{"compound": "GaFeCsF6", "space_group": "P312", "method": "PET-OMat-S (machine-learned potential)", "volume [Å³/atom]": 18.8}
{"compound": "V2ScLaO8", "space_group": "I-4m2", "method": "PBEsol+U", "remark": "doubtful", "hole mass (harmonic mean over directions) [m_e]": 1.414}
{"compound": "(110) CaBa5 surface", "space_group": "P4/mmm", "system": "10.3 Å film", "method": "r²SCAN", "work function [eV]": 2.42}
{"compound": "BaBi2O4", "space_group": "R-3m", "system": "sheet, 1 layer", "method": "HISS", "ionization energy [eV]": 5.32}
{"compound": "In5NP2As2", "space_group": "Cm", "system": "(010) surface, 4.1 Å film", "method": "GGA-PBEsol", "electron affinity [eV]": 3.71}
{"compound": "(010) CuCo3Nb2 surface", "space_group": "Ama2", "system": "8.2 Å film", "method": "r²SCAN", "surface energy [J/m2]": 2.51}
{"compound": "SiO2", "space_group": "P6322", "system": "Na dopant on a Si site, 1 in 12", "method": "SCAN+rVV10", "net spin moment of the cell [μB]": 3, "largest spin moment on one atom [μB]": 0.642}
{"compound": "CrTi2Zr2N5", "space_group": "I4/mmm", "method": "rMS-RPBEl", "remark": "doubtful: it includes the strain energy of another functional's geometry", "formation energy [eV/atom]": -1.33}
{"compound": "PdSc3O", "space_group": "Cmcm", "system": "neutral Sc vacancy (14-fold site), 30-atom cell, from the pure elements", "method": "MACE-MPA-0 (machine-learned potential)", "formation energy [eV]": 1.83}
{"compound": "(111) Mg8SiSn3 surface", "space_group": "Pm-3m", "system": "3.8 Å film", "method": "HSE06", "electron affinity [eV]": 3.02}
{"compound": "Cu4Zn8Sn", "space_group": "C2/m", "system": "Cd substituting for Zn (14-fold site), 1 in 16", "method": "r²SCAN", "lattice constant a [Å]": 10.06, "lattice constant b [Å]": 8.683, "lattice constant c [Å]": 5.013, "mean distance from the doped site to its 14 nearest neighbours [Å]": 2.887, "change in volume per atom [%]": 1.742}
{"compound": "Ca5Ag", "space_group": "C2/m", "method": "r²SCAN", "density of states within about 0.4 eV of the Fermi level [states/eV per atom]": 1.003}
{"compound": "MnCs2Cl4", "space_group": "C2/m", "system": "Cu dopant on a Mn site, 1 in 4", "method": "GGA-PBEsol", "lattice constant a [Å]": 7.167, "lattice constant b [Å]": 7.163, "lattice constant c [Å]": 8.976, "mean distance from the doped site to its 6 nearest neighbours [Å]": 2.531, "change in volume per atom [%]": -0.457}
{"compound": "Rb3CoH6", "space_group": "Fm-3m", "method": "GGA-PBEsol", "lowest optical phonon at the zone centre (negative if imaginary) [cm⁻¹]": 81.09}
{"compound": "Zn2MgSrF8", "space_group": "Cmmm", "system": "Ga dopant on a Zn site, 1 in 8", "method": "HSE06", "remark": "doubtful: a missing or small moment may come from starting with too little spin, or none", "calculated widest gap near the Fermi level [eV]": 6.490, "calculated gap between filled and empty levels [eV]": 0.000}
{"compound": "Cr4Al", "space_group": "I4/m", "system": "(110) surface, 13.6 Å film", "method": "GGA-PBEsol", "density of states within about 0.2 eV of the Fermi level [states/eV per atom]": 0.652}
{"compound": "(001) MnTlCl3 surface", "space_group": "Pnma", "system": "7.2 Å film", "method": "HSE06", "net magnetic moment [μB/atom]": 1.00}
{"compound": "(0001) η-Ni3Ti surface", "system": "18.5 Å film", "method": "LDA (VWN)", "remark": "doubtful: it includes the strain energy of another functional's geometry", "surface energy [J/m2]": 2.57}
{"compound": "Zn8S3Se4Te", "space_group": "Pm", "system": "Sb dopant on a S site (site 1 of 3), 1 in 6", "method": "RS-DDH", "remark": "doubtful: a missing or small moment may come from starting with too little spin, or none", "calculated widest gap near the Fermi level [eV]": 1.046, "net spin moment of the cell [μB]": 0.000, "largest spin moment on one atom [μB]": 0.000}
{"compound": "(110) Ga4Ir2Sc3 surface", "space_group": "C2/m", "system": "7.8 Å film", "method": "GGA-PBEsol", "work function [eV]": 4.28}
{"compound": "(100) InSc3N4 surface", "space_group": "Pmmn", "system": "8.0 Å film", "method": "TASK", "work function [eV]": 3.21}
{"compound": "Mg2Pb3BaF12", "space_group": "Amm2", "method": "GAM", "calculated band gap [eV]": 5.14}
{"compound": "VMnRbBr6", "space_group": "P312", "method": "GGA-PBEsol", "lowest optical phonon at the zone centre (negative if imaginary) [cm⁻¹]": 42.12}
{"compound": "Co4WTi5", "space_group": "P4/mmm", "method": "GGA-PBEsol", "bulk modulus [GPa]": 195}